| Compound | Case | Functional | Remark | Core-level Cu 2p3/2 binding energy (from the Fermi level, calibrated to one measured line) [eV] | Core-level Cu 2p3/2 binding-energy shift (relative to the substrate's own line) [eV] |
|---|---|---|---|---|---|
| clean Cu(111) surface | surface Cu atom (bonded to 9 Cu, and to N of the adsorbate; 0.1 Å above the adsorbate-free surface's top heavy atom; one of 2 alike) beside intact adsorbed ethylenediamine, surface concentration Γ = 1.14 nm⁻² | RPBE ΔSCF on r2SCAN+rVV10 geometries | its lab check passed, but had no case like this | 932.54 | -0.27 |